Computed values

## gaseous IrMeF, name: fluoro(methyl)iridium
ωB97X-D3(BJ) results
remark: a ground state's spin is unsure
zero-point energy: 0.982 eV
lowest harmonic wavenumber: 151 cm-1
highest harmonic wavenumber: 3158 cm-1

## gaseous TaCl5(NH3)⁺, doublet, cation of: amminepentachlorotantalum
ωB97X-D3(BJ) results
shortest Ta-Cl distance (center to ligand): 2.229 Å
longest Ta-Cl distance (center to ligand): 2.446 Å
Ta-N distance: 2.325 Å
smallest Cl-Ta-Cl angle: 63 degrees
largest Cl-Ta-Cl angle: 153 degrees
smallest Cl-Ta-N angle: 81 degrees

## pristine Mo(110), reaction [C6H5N]H* + SiH3(NiPr2) → [C6H5N]SiH3* + HNiPr2 (SiH3(NiPr2) = (diisopropylamino)silane) at a full inhibitor layer of aniline (bound by aniline → C6H6N* + ½ H2; 2.6 per nm²), 1.54 nm² slab cell, gas phase at 10 Pa
transition-state theory on r2SCAN+rVV10 results
remark: not checked against measurements; an unconfirmed saddle; with estimated vibrations
log10 of the prefactor of the reaction from the adsorbed state in s⁻¹ (250 °C): 12.0
log10 of the rate constant of the reaction from the adsorbed state in s⁻¹ (250 °C): -5.0

## PdAl (space group P213), (210) surface, outer planes as cut: Al/Pd/AlPd/AlPd at depths of 0.0/0.1/0.3/1.8 Å
r2SCAN+rVV10//rev-vdW-DF2 results
remark: not checked against measurements
surface energy: 2.59 J/m2

## elementary step RuF5* + Al* → RuF4* + AlF* on Ru(0001)
harmonic transition-state theory on RPBE//rev-vdW-DF2 results
remark: further bonds break past the saddle
log10 of the forward rate constant in s⁻¹ (200 °C, per site at unit coverages): 11.1
log10 of the forward rate constant in s⁻¹ (300 °C, per site at unit coverages): 11.3
log10 of the forward rate constant in s⁻¹ (400 °C, per site at unit coverages): 11.5
log10 of the backward rate constant in s⁻¹ (300 °C, per site at unit coverages): -8.8

## the reaction HCN* → CN* + H* on Al-terminated RuAl(100)
RPBE//rev-vdW-DF2 results
remark: not checked against measurements
reaction energy (each species adsorbed separately): -0.35 eV

## clean TiN(100), reaction Hf(NMe2)4 → Hf(NMe2)3* + NMe2* (Hf(NMe2)4 = tetrakis(dimethylamido)hafnium), in-plane cell area 1.16 nm²
r2SCAN+rVV10 results
remark: not checked against measurements
reaction energy (from the separated reactants to the adsorbed products): -2.35 eV

## HfO2/SiO2 on Si(001), added F atom (bonded to 1 Si at 1.60 Å; 0.4 Å into the amorphous SiO2 from the Si/SiO2 interface at the channel's upper face) at a Si dangling bond (backed by two Si and one O) with added F (charge 0; 0.2 Å into the Si from the Si/SiO2 interface at the channel's upper face) in a stack
HSE results
remark: one small model of the interface
intrinsic-atomic-orbital (IAO) charge of F (ground state): -0.54 e

## β-Si3N4, point defect Se_{N}, N site, CN = 3 (Si), d_avg = 1.73 Å, M = 1 μB (q = +2), 0 μB (q = +1), metastable at q = +1
r²SCAN results
remark: one charge would lose its carrier to a band
mass-weighted displacement ΔQ between the charge states (+2/+1): 1.11 amu^½ Å
largest displacement of an atom between the charge states (+2/+1): 0.14 Å

## amorphous In-Ga-Zn-O (In:Ga:Zn = 2:1:1), O atom (bonded to 3 In and 1 Zn; 3.69 Å from the defect) at an O vacancy holding one H (charge -1; as H on metal; the missing O was bonded to 1 In and 2 Ga; nearest metals Ga at 1.9 Å, In at 2.0 Å, Ga at 2.7 Å, Zn at 3.1 Å and Zn at 3.3 Å)
LAK on r2SCAN geometries results
remark: such values missed their lab check; a learned potential made the glass; it may ionize in a larger cell; metals trap two of the electrons, and in HSE06 such forms are almost never as stable as charge +1
quadrupole coupling C_Q of ¹⁷O: 2.58 MHz

## amorphous Ta2O5 with 4.7×10¹⁴ OH/cm², reaction O-H* + HfCl4 → O-HfCl3* + HCl at a full inhibitor layer of bis(dimethylamino)dimethylsilane (bound by SiMe2(NMe2)2 + H* → SiC4H12N* + C2H7N; 3.1 per nm²), less one molecule per cell,, 1.27 nm² slab cell, gas phase at 10 Pa
transition-state theory on HSE06-D3(BJ)//r2SCAN+rVV10 results
remark: not checked against measurements; one patch of a glass that a learned potential made; other bonds change too; the slab has a lower form; with estimated vibrations
log10 of the reaction probability per collision (250 °C): -1.3

## SiCl4 on Si-terminated Mo5Si3(110)
optB88-vdW//rev-vdW-DF2 results
remark: the same calculation in rev-vdW-DF2 missed its lab check on binding energies
harmonic free energy of adsorption at 10 Pa (200 °C): 0.66 eV
harmonic free energy of adsorption at 10 Pa (300 °C): 0.89 eV
harmonic free energy of adsorption at 10 Pa (400 °C): 1.12 eV

## SiF3–CH3 + HF2⁻(aq) (Si–C cleavage, low-k SiCOH cluster model), 2 added explicit waters, c(etchant) = 1 mol/L, along the associative path
r2SCAN-D4/SMD//B3LYP-D4 results
remark: this method missed its lab check; in ωB97M-V/SMD it lies below a neighboring minimum, so is no barrier from that side
Gibbs energy of the second transition state relative to the separated reactants (Si-F forms and H transfer, 25 °C): 33.5 kJ/mol

## NbAs (space group I41md), freestanding [100]-oriented nanowire, 0.44 nm in diameter,, NbAs2 per period, 3 atoms in total
r²SCAN results
remark: this method missed its lab check on elements' work functions; magnetic here, unlike the bulk, perhaps spuriously
work function: 4.35 eV

## unmodified (-111) face of monoclinic-phase HfO2, etch step *Hf + *OH + HBr(g) → *Hf-Br + H2O(g) (HBr turning OH into H2O; once the site has reacted with 1 HBr), 1.31 nm² slab cell
transition-state theory on HSE06-D3(BJ)//r2SCAN+rVV10 results
remark: not checked against measurements; the products lie above the transition state
log10 of the rate constant of crossing the barrier in s⁻¹ (from the adsorbed state, 25 °C): 10.5
log10 of the rate constant of crossing the barrier in s⁻¹ (from the adsorbed state, 250 °C): 11.3
log10 of the rate constant of crossing the barrier in s⁻¹ (from the adsorbed state, 600 °C): 11.7

## CCHCHCCO adsorbed on Rh(211)
rev-vdW-DF2 results
net Bader charge on the adsorbate: -0.74 e
work function change on adsorption (one adsorbate per 1.07 nm²): 0.04 eV
highest harmonic wavenumber of the adsorbate: 3038 cm-1

## Sc in place of Ga paired with O in place of N at the 180° domain wall on (10-10) in wurtzite GaN, the zigzag inversion boundary IDB*, charge +1, defect at (0.333, 0.667, 0) and (0.333, 0.667, -0.5) of the non-polar parent's cell, one defect per 99 Å² of wall, wall moving held flat
LDA on r2SCAN+rVV10 geometries results
remark: not checked against measurements; uncorrected for its images' field, which can attract the wall
barrier for the wall to step through the defect (easier direction): 3.270 eV
barrier for the wall to step through the defect (harder direction): 3.357 eV
highest overall climb for the wall to pass the defect (easier direction): 3.507 eV
highest overall climb for the wall to pass the defect (harder direction): 3.767 eV

## Ga_Hf point defect close to the interface of amorphous HfO2 on amorphous InGaZn4O7, 6.1 Å from interface 1 in a-HfO2, coordinated by 7 O
HISS results
remark: one site in one model; a metastable level in HSE06; includes a wider rearrangement of the stack; the same calculation in HSE06 missed its lab check
transition level above valence band of amorphous InGaZn4O7 (+1/0): 2.62 eV

## self-trapped holes (peroxide, charge state +2) in amorphous In-Zn-O (In:Zn = 1:3), on atoms within a few Å of an O site at the top of the valence band, originally bonded to Zn at 1.98 Å, Zn at 1.98 Å, In at 2.07 Å, Zn at 2.14 Å
HSE results
remark: a learned potential made the glass; not checked against measurements, and a related check on crystals missed; a single hole may be bound too weakly; one site in one model
effective correlation energy U: -0.81 eV

## gallium zinc oxide (amorphous, 1 Ga per 1 Zn), O atom (neighbours Ga at 1.83 Å (which has 4 O), Ga at 1.85 Å (4 O), Zn at 1.99 Å (4 O); 2.5 Å from the defect) at interstitial H (charge -1; as H on metal; nearest metals Zn at 1.6 Å, Zn at 1.9 Å, Ga at 2.2 Å, Ga at 3.0 Å and Ga at 3.1 Å)
r2SCAN ΔSCF results
remark: not checked against measurements; a learned potential made the glass; usually not the lowest form at this charge; without the cell's charged background, about 0.2 eV higher per unit of positive charge
core-level O 1s binding-energy shift (relative to its element's mean in the defect-free film): -0.06 eV

## Ni2Si (space group Pnma), freestanding [010]-oriented nanowire, 0.57 nm in diameter,, Ni6Si3 per period, 9 atoms in total
RPBE on rescaled r2SCAN geometries results
density of states at the Fermi level: 0.681 states/(eV atom)

## gas-phase dissociative ionization e⁻ + TiCp(OH) → Ti(OH)⁺ + Cp + 2 e⁻
CCSD(T)//ωB97X-D3(BJ) results
remark: not checked against measurements
thermochemical threshold energy at 0 K: 11.33 eV

## cyclo[CH(SiI3)CHCHCHCH] adsorbed on Si-terminated TaSi2(10-12)
detailed balance with unit sticking on rev-vdW-DF2 results
remark: this method missed its lab check on binding energies
log10 of the desorption rate constant in s⁻¹ (200 °C): 4.9
log10 of the desorption rate constant in s⁻¹ (300 °C): 7.6
log10 of the desorption rate constant in s⁻¹ (400 °C): 9.4

## anatase cell of 8 TiO2 units with 4 of its titanium atoms replaced by germanium, one SQS supercell, lattice and ions fully relaxed
LDA results
remark: the same calculation in r2SCAN+rVV10 missed its lab check; these methods wrongly put other TiO2 phases below rutile
energy relative to the rutile phase: 85.2 meV per formula unit

## the gas-phase dissociation ZrHCl → ZrH + Cl
B2GP-PLYP-D3(BJ)//ωB97X-D3(BJ) results
remark: not checked against measurements; a ground state's spin is unsure
bond dissociation energy at 0 K: 5.31 eV

## amorphous InGaZnO4, O atom (bonded to 1 In, 1 Ga and 2 Zn; 3.07 Å from the defect) at interstitial H (charge -1; as H on metal; nearest metals In at 1.9 Å, Ga at 2.0 Å, Zn at 2.6 Å, Ga at 3.1 Å and Zn at 3.4 Å)
HSE06 on r2SCAN geometries results
remark: such values missed their lab check; a learned potential made the glass; usually not the lowest form at this charge
quadrupole coupling C_Q of ¹⁷O: 2.86 MHz

## HfZrO4 (space group Pc), vacancy of Zr, polar orthorhombic phase, Hf and Zr in alternate (001) planes, charge -1, spin 1/2, about C1 symmetry, nucleus: Hf with 7 O at 2.06 to 2.38 Å, 3.23 Å from the atom with the most spin
HSE results
remark: the state is in doubt; the isotropic part lacks core polarization
isotropic ¹⁷⁷Hf hyperfine coupling a: -5.23 MHz
axial ¹⁷⁷Hf hyperfine coupling b (A∥ = a + 2b): -0.13 MHz

## neutral Na atom interacting with a neutral Al atom in vacuum, lowest electronic state found, head-on collision, vs. center-of-mass energy
scalar-relativistic Hartree-Fock results
remark: not checked against measurements
distance of closest approach (at 1 eV): 2.228 Å
distance of closest approach (at 3 eV): 1.868 Å
distance of closest approach (at 10 eV): 1.389 Å
distance of closest approach (at 30 eV): 1.054 Å
distance of closest approach (at 100 eV): 0.790 Å
distance of closest approach (at 300 eV): 0.570 Å

## gaseous IrF2(NH2)⁺, doublet, cation of: amidodifluoroiridium
ωB97X-D3(BJ) results
zero-point energy: 0.865 eV
lowest harmonic wavenumber: 192 cm-1
highest harmonic wavenumber: 3562 cm-1

## interstitial H in amorphous In-Ga-Zn oxide (In:Ga:Zn = 2:2:1), charge -1, as a hydroxyl whose O is bonded to Zn at 2.07 Å, In at 2.27 Å, In at 2.27 Å, with the next O 1.9 Å from H
r²SCAN results
remark: a learned potential made the glass; this method's wavenumbers just missed their lab check
harmonic O-H stretch wavenumber: 3491 cm-1
O-H bond length: 0.977 Å
Bader charge of H: 0.60 e

## dissociative electron ionisation of isolated SnF(NH2)2 (products: SnF(NH2), NH2⁺, 2 e⁻)
ωB97M-V//ωB97X-D3(BJ) results
remark: not checked against measurements
thermochemical threshold energy at 0 K: 12.22 eV

## hexagonal GaN, point defect Co_{Ga}, charge 0, spin 2, about Cs symmetry, nucleus: Ga with 4 N at 1.94 to 1.96 Å, 3.16 Å from the atom with the most spin
DD-PBE0 on HSE06 geometries results
remark: the isotropic part lacks core polarization
isotropic ⁶⁹Ga hyperfine coupling a: 6.40 MHz
axial ⁶⁹Ga hyperfine coupling b (A∥ = a + 2b): 1.51 MHz